formula & space group & theory & theoretical minimum vertical gap between the valence and conduction bands [eV] \\
\hline
Ba(BrO$_{3}$)$_{2}$ (barium bromate) & C2/c & HSE06 & 6.03 \\